Computed values

m-HfO₂(-111) surface with mixed hydroxylation, 2.3 bridging and 2.3 terminal OH per nm², reaction O-SiH2(NEt2)* + H2O → O-SiH2(OH)* + HNEt2 (co-reactant's ligand exchange; following O-H* + SiH2(NEt2)2 → O-SiH2(NEt2)* + HNEt2; the grafted Si is bonded to one O of the surface), cell cross-section 1.31 nm² parallel to the surface; rev-vdW-DF2//r²SCAN+rVV10 (remark: not checked against measurements); precursor-state adsorption energy before reaction (negative = bound) -1.12 eV; energy of the separated products relative to the separated reactants -0.46 eV; energy change from the separated reactants to the separated products, at the energetically preferred site found -0.56 eV
Si(111), with one H on each top Si atom, etch step (*Si)SiI3 + I(g) → *Si• + SiI4(g) (I• breaking the last Si-Si back bond; once the site has reacted with 2 HI), 1.15 nm² cell; RPBE//r²SCAN+rVV10 (remark: not checked against measurements; without the halogen atom's spin-orbit coupling); adsorption energy of the unreacted molecule (negative = exothermic) -0.18 eV
clean (110) surface of GaAs, reaction Te(C2H5)2(g) → TeC2H5* + C2H5* (dissociative adsorption; TeC2H5 goes to the Ga atom and C2H5 to the As atom) at two bonded surface atoms (bare Ga and bare As), cell cross-section 1.35 nm² parallel to the surface; HSE06-D3(BJ)//r²SCAN+rVV10 (remark: not checked against measurements); precursor-state adsorption energy before reaction (negative = bound) -1.64 eV; reaction energy from separated reactants to product -1.92 eV
β-Si3N4(0001) with 6.0 NH2 and 6.0 NH per nm², reaction N-H* + Al(NMe2)3 → N-Al(NMe2)2* + HNMe2 (first ligand exchange), 1.50 nm² cell; r²SCAN+rVV10 (remark: not checked against measurements); energy of adsorption of the unreacted species (exothermic taken as negative) -1.43 eV; reaction energy with reactants and products at infinite separation -0.32 eV; E_rxn at the preferred site among those considered (non-interacting reactants to non-interacting products) -1.07 eV; E(adsorbed products before desorption) − E(separated reactants) -1.94 eV; E_des of the gas-phase product 1.62 eV
otherwise clean InN(10-10), reaction NH3(g) + C2H5* → NH2* + C2H6(g) (exchange with a surface group; the molecule's H atom bonds to the surface group's C atom, and the rest of the molecule stays on the surface) at a surface In atom, a neighbouring N bears H, 1.61 nm² cell; RPBE//r²SCAN+rVV10 (remark: not checked against measurements); precursor-state adsorption energy before reaction (negative = bound) -0.90 eV; energy of the separated products relative to the separated reactants -0.72 eV; energy of reaction from isolated reactants to adsorbed products, before any product desorbs 0.04 eV
low-cristobalite SiO₂(101) with 4.9 F per nm², ligand transfer F* + CF3COOH → CF3COO* + HF, which hands CF3COO to a top Si atom (originally bonded to 3 O and 1 F), simulation cell with a 1.63 nm² cross-section parallel to the surface; RPBE//r²SCAN+rVV10 (remark: not checked against measurements); adsorption energy of the unreacted molecule (negative = exothermic) 0.18 eV; ΔE (separated reactants → separated products) 1.00 eV; energy of reaction from the isolated reactants to the adsorbed products, without desorption 1.44 eV; desorption energy of the volatile product -0.44 eV
surface-fluorinated α-Al₂O₃(0001), 15.3 F nm⁻², ligand transfer F* + AlCl(CH3)2 → CH3* + AlFCl(CH3), which hands CH3 to a top Al atom (originally bonded to 3 O and 3 F; already with 1 CH3 in place of as many F), simulation cell with a 1.37 nm² cross-section parallel to the surface; HSE06-D3(BJ)//r²SCAN+rVV10 (remark: not checked against measurements); adsorption energy of the unreacted molecule (negative = exothermic) -0.56 eV; reaction energy ΔE = E(separated products) − E(separated reactants), lowest-energy surface structure found 1.18 eV
H-terminated diamond(111), reaction NH2(g) + H* → NH3(g) (abstraction by a radical) at a surface C atom, cell cross-section 0.88 nm² parallel to the surface; HSE06-D3(BJ)//r²SCAN+rVV10 with a ωB97M-V cluster correction (remark: not checked against measurements); precursor-state adsorption energy before reaction (negative = bound) -0.12 eV; energy of the separated products relative to the separated reactants -0.34 eV; energy of reaction from isolated reactants to adsorbed products, before any product desorbs -0.54 eV; desorption energy of the gas-phase product 0.20 eV